Calculated properties

magnesium cadmium zinc oxide (MgCdZn2O4) (I-4, no. 82), neutral zinc antisite on the cadmium site, 32-atom cell, from the pure elements by r2SCAN+rVV10 (remark: doubtful: it includes the strain energy of another functional's geometry) → formation enthalpy -0.76 eV
Ag6Al intermetallic, thin film exposing the (101) face, about 9 Å thick ({771} on the underlying cubic axes), with Au for the outermost Ag by DFT-PBEsol → avg. NN distance rNN 2.703 Å, distance between the outermost atomic planes 7.863 Å, shortest interatomic distance between a substituted site and the remainder of the film 2.517 Å
strontium osmium oxide (Sr3OsO6) (P-1, no. 2), neutral oxygen vacancy (site 2 of 3), 30-atom cell, from the pure elements by DFT-r2SCAN → formation enthalpy 2.82 eV
titanium chromium nitride (Ti4CrN5) (I4/mmm, no. 139), (110) facet, 8.4 Å film by DFT-HSE06 (remark: not the ground state) → magnetic moment 0.26 μ_B/atom